Computed values

At the RPBE level, B segregated at the Σ3 (112)[1-10] symmetric tilt grain boundary in fcc Cu (area per solute atom of 0.63 nm²) (remark: the same calculation in r2SCAN missed its lab check) shows an impurity segregation energy at the preferred site with respect to an interstitial position in bulk Cu (negative = exothermic) of -0.88 eV.